Simulation summary

crystal, case, theory, remark, result
reaction Al(iPr-amd)(C2H5)* → Al(C2H5)* + iPr-amd* on Al-terminated θ-CuAl2(001), "iPr-amd: N,N'-diisopropylacetamidinate", harmonic transition-state theory on rev-vdW-DF2, this method missed its lab check on barriers; DFT didn't follow the whole path, "log10 of the forward rate constant in s⁻¹ at 200 °C 2.3; log10 of the forward rate constant in s⁻¹ at 300 °C 4.4; log10 of the forward rate constant in s⁻¹ at 400 °C 5.8; common logarithm of the rate constant of the back reaction in s⁻¹ per site, at 300 °C and unit coverages 3.8"
decomposition of surface-bound CCHCHCHC to surface-bound CCHCHCC and hydrogen adatom on Ir(211), -, harmonic transition-state theory on optB88-vdW//rev-vdW-DF2, the same calculation in rev-vdW-DF2 missed its lab check on barriers, "log10 of the forward rate constant in s⁻¹ at 200 °C 4.4; log10 of the forward rate constant in s⁻¹ at 300 °C 6.0; log10 of the forward rate constant in s⁻¹ at 400 °C 7.1; common logarithm of the rate constant of the back reaction in s⁻¹ per site, at 300 °C and unit coverages 5.9"
decomposition of surface-bound CH3CH2I to surface-bound CH2CH2I and hydrogen adatom on Mo(110), -, harmonic transition-state theory on rev-vdW-DF2, "this method missed its lab check on barriers; the path may rise further; only an estimate, as no saddle converged; further bonds break past the saddle", log10 of the forward rate constant in s⁻¹ at 200 °C 9.9; log10 of the forward rate constant in s⁻¹ at 300 °C 10.3; log10 of the forward rate constant in s⁻¹ at 400 °C 10.6; log10 of the reactive uptake coefficient per gas-surface collision at T = 300 °C 0.0
reaction Rh(acac)2* + H* → Rh(acac)* + Hacac* on Si-terminated MnP-type RhSi(011) (axes b < a < c), "Hacac: acetylacetone (enol), acac: acetylacetonate", harmonic transition-state theory on optB88-vdW//rev-vdW-DF2, the same calculation in rev-vdW-DF2 missed its lab check on barriers, "log10(k_f/s⁻¹) at 200 °C, per site at unit coverages -0.8; log10(k_f/s⁻¹) at 300 °C, per site at unit coverages 1.6; log10(k_f/s⁻¹) at 400 °C, per site at unit coverages 3.3; common logarithm of the rate constant of the back reaction in s⁻¹ per site, at 300 °C and unit coverages 2.4"
the reaction SiCl2I* → SiClI* + Cl* on Si/Ti-terminated C54-TiSi2(131) (axes a < b < c), -, harmonic transition-state theory on rev-vdW-DF2, this method missed its lab check on barriers; the saddle is mainly another motion than the bond's breaking; further bonds break past the saddle, "log10 of the forward rate constant in s⁻¹ at 200 °C 6.9; log10 of the forward rate constant in s⁻¹ at 300 °C 7.9; log10 of the forward rate constant in s⁻¹ at 400 °C 8.6; common logarithm of the rate constant of the back reaction in s⁻¹ per site, at 300 °C and unit coverages -2.1"
the reaction CH2NH2* → CH2NH* + H* on Si-terminated TiSi(210) (axes b < c < a), -, harmonic transition-state theory on rev-vdW-DF2, this method missed its lab check on barriers, "log10 of the forward rate constant in s⁻¹ at 200 °C 3.2; log10 of the forward rate constant in s⁻¹ at 300 °C 4.9; log10 of the forward rate constant in s⁻¹ at 400 °C 6.2; common logarithm of the rate constant of the back reaction in s⁻¹ per site, at 300 °C and unit coverages 3.7"
conversion of adsorbed Mo(NH3)Cl to adsorbed Mo(HCl)(NH2) on Mo/N-terminated β-Mo2N(001), -, harmonic transition-state theory on optB88-vdW//rev-vdW-DF2, "the same calculation in rev-vdW-DF2 missed its lab check on barriers; only an estimate, as no saddle converged", log10 of the forward rate constant in s⁻¹ at 200 °C -6.5; log10 of the forward rate constant in s⁻¹ at 300 °C -3.0; log10 of the forward rate constant in s⁻¹ at 400 °C -0.5; base-10 logarithm of the reverse reaction rate constant in s⁻¹ at 300 °C 10.3
the reaction ZnCl2* → ZnCl* + Cl* on Cu(111), -, harmonic transition-state theory on rev-vdW-DF2, this method missed its lab check on barriers; the saddle is mainly another motion than the bond's breaking, "log10 of the forward rate constant in s⁻¹ at 200 °C 12.1; log10 of the forward rate constant in s⁻¹ at 300 °C 12.1; log10 of the forward rate constant in s⁻¹ at 400 °C 12.2; common logarithm of the rate constant of the back reaction in s⁻¹ per site, at 300 °C and unit coverages 9.5; log10 of the reactive uptake coefficient per gas-surface collision at T = 300 °C 0.0"
Ti(CH3)2Cl2* → Ti(CH3)Cl2* + CH3* on the Al-terminated γ-TiAl (110) surface, -, harmonic transition-state theory on optB88-vdW//rev-vdW-DF2, the same calculation in rev-vdW-DF2 missed its lab check on barriers, "log10 of the forward rate constant in s⁻¹ at 200 °C 6.2; log10 of the forward rate constant in s⁻¹ at 300 °C 7.6; log10 of the forward rate constant in s⁻¹ at 400 °C 8.5; common logarithm of the rate constant of the back reaction in s⁻¹ per site, at 300 °C and unit coverages 9.0"
Co(CH2CHCH2)(a) → Co(CH2CHCH)(a) + H(a) on the Si-terminated (111) face of CoSi2, -, harmonic transition-state theory on r²SCAN+rVV10//rev-vdW-DF2, the same calculation in rev-vdW-DF2 missed its lab check on barriers, "log10 of the forward rate constant in s⁻¹ at 200 °C 0.9; log10 of the forward rate constant in s⁻¹ at 300 °C 2.8; log10 of the forward rate constant in s⁻¹ at 400 °C 4.2; common logarithm of the rate constant of the back reaction in s⁻¹ per site, at 300 °C and unit coverages 5.4"
the reaction CN* → C* + N* on Al/Ni-terminated NiAl(110), -, harmonic transition-state theory on rev-vdW-DF2, this method missed its lab check on barriers, "log10 of the forward rate constant in s⁻¹ at 200 °C -7.2; log10 of the forward rate constant in s⁻¹ at 300 °C -3.8; log10 of the forward rate constant in s⁻¹ at 400 °C -1.3; common logarithm of the rate constant of the back reaction in s⁻¹ per site, at 300 °C and unit coverages -2.0"
decomposition of surface-bound CH3CO to surface-bound CH3C and oxygen adatom on Ni(111), -, harmonic transition-state theory on RPBE//rev-vdW-DF2, -, "log10 of the forward rate constant in s⁻¹ at 200 °C 1.3; log10 of the forward rate constant in s⁻¹ at 300 °C 3.3; log10 of the forward rate constant in s⁻¹ at 400 °C 4.7; common logarithm of the rate constant of the back reaction in s⁻¹ per site, at 300 °C and unit coverages -0.1"
N2H4* → 2 NH2* on acac-precovered Ru(0001) (2.5 acac/nm²), "1.59 nm² cell, acac: acetylacetonate", harmonic transition-state theory on optB88-vdW//rev-vdW-DF2, the same calculation in rev-vdW-DF2 missed its lab check on clean surfaces' barriers, "log10 of the forward rate constant in s⁻¹ at 200 °C 7.7; log10 of the forward rate constant in s⁻¹ at 300 °C 8.8; log10 of the forward rate constant in s⁻¹ at 400 °C 9.5; common logarithm of the rate constant of the back reaction in s⁻¹ per site, at 300 °C and unit coverages -1.9"
Ni(PF3)_ads → Ni_ads + PF3_ads on Ni/Si-terminated NiSi(111), -, harmonic transition-state theory on rev-vdW-DF2, this method missed its lab check on barriers, "log10 of the forward rate constant in s⁻¹ at 200 °C 2.6; log10 of the forward rate constant in s⁻¹ at 300 °C 4.3; log10 of the forward rate constant in s⁻¹ at 400 °C 5.6; common logarithm of the rate constant of the back reaction in s⁻¹ per site, at 300 °C and unit coverages 11.5"
reaction SiCl3N(CH3)2* → N(CH3)2* + SiCl3* on Ni-terminated δ-Ni2Si(100) (axes b < a < c), -, harmonic transition-state theory on optB88-vdW//rev-vdW-DF2, the same calculation in rev-vdW-DF2 missed its lab check on barriers; DFT didn't follow the whole path, "log10 of the forward rate constant in s⁻¹ at 200 °C 3.5; log10 of the forward rate constant in s⁻¹ at 300 °C 5.1; log10 of the forward rate constant in s⁻¹ at 400 °C 6.2; common logarithm of the rate constant of the back reaction in s⁻¹ per site, at 300 °C and unit coverages 0.7; log10 of the reactive uptake coefficient per gas-surface collision at T = 300 °C -1.1"
reaction Sc(Me-amd)2* + H* → Sc(Me-amd)* + HMe-amd* on Al/Sc-terminated Al3Sc(111), "HMe-amd: N,N'-dimethylacetamidine, Me-amd: N,N'-dimethylacetamidinate", harmonic transition-state theory on RPBE//rev-vdW-DF2, -, "log10(k_f/s⁻¹) at 200 °C, per site at unit coverages -11.9; log10(k_f/s⁻¹) at 300 °C, per site at unit coverages -7.6; log10(k_f/s⁻¹) at 400 °C, per site at unit coverages -4.6; common logarithm of the rate constant of the back reaction in s⁻¹ per site, at 300 °C and unit coverages 6.6"